formula, symmetry, functional, remark, magnetization M [μB per atom]
Nb2TmB6, No. 191, r2SCAN meta-GGA, 4f moments left out, 0.00
GaNiLa, No. 62, r2SCAN meta-GGA, -, 0.00
HgGa2Se2, R-3m, rev-vdW-DF2, -, 0.00
Cd9Cu2La, No. 141, r2SCAN meta-GGA, -, 0.00